First-principles data

Q: What does r2SCAN+rVV10 give for AlCuPo2 (I-42d)?
A: The volumetric mass density is 7.01 g/cc, the E_compound − E_competing phases is 90 meV per atom and the cohesive energy is 3.29 eV/atom.

Q: What does r2SCAN give for CaMg3Ni2H8 (P21)?
A: The net spin moment is 0.00 μB/atom.

Q: What does G0W0 with spin-orbit coupling give for CdLaAsTe (P-3m1)?
A: The calculated band gap is 0.66 eV.

Task: estimate the r2SCAN+rVV10 result for Cs4AsF3 (Cmcm).
Answer: volumetric mass density 4.72 g/cc, E_compound − E_competing phases 59 meV per atom, cohesive energy 3.39 eV/atom and total DOS at the Fermi energy 0.06 per eV per atom

Q: What does HSE06 give for BiNaTeS (F-43m)?
A: The calculated band gap is 1.96 eV.

Task: estimate the r2SCAN result for Ag3Pt2 (R-3m).
Answer: calculated band gap 0.00 eV

Q: What does r2SCAN+rVV10 give for TlSiTe2 (I-42m)?
A: The volumetric mass density is 5.73 g/cc, the E_compound − E_competing phases is 63 meV per atom and the cohesive energy is 3.20 eV/atom.

Q: What does r2SCAN+rVV10 give for YCa2KTe4 (Cmmm)?
A: The volumetric mass density is 4.46 g/cc, the E_compound − E_competing phases is 17 meV per atom and the cohesive energy is 4.23 eV/atom.